Simulation summary

r²SCAN, with a core hole run on Ba3Au3InO6 [R-3m] finished: mean O 1s binding energy with a core hole = 528.56 eV, range of the O 1s binding energies over the sites = 0.00 eV
r²SCAN, with a core hole run on Li4Al3NbO8 [P6_3/mmc, #194] finished: mean O 1s binding energy with a core hole = 530.87 eV, range of the O 1s binding energies over the sites = 0.47 eV
r²SCAN, with a core hole run on YAuO2 [R-3m, #166] finished: mean O 1s binding energy with a core hole = 529.01 eV, range of the O 1s binding energies over the sites = 0.00 eV
r²SCAN, with a core hole run on (H3O)Mn7FeO16 [P1], element: O finished: mean O 1s binding energy with a core hole = 529.07 eV, range of the O 1s binding energies over the sites = 5.19 eV
r²SCAN, with a core hole run on Ba6AuIn7O16 [I-42d, #122] finished: mean O 1s binding energy with a core hole = 528.23 eV, range of the O 1s binding energies over the sites = 0.66 eV